Computed values

a thortveitite-type cadmium pyrovanadate(110) slab (5.5-Å-thick slab) was studied in DFT (r2SCAN), where its EA equals 4.57 eV.
Within optB88-vdW, the (11-20) surface of Al2AsSb in R3m (12.6 Å film) is found to have an EA of 4.38 eV.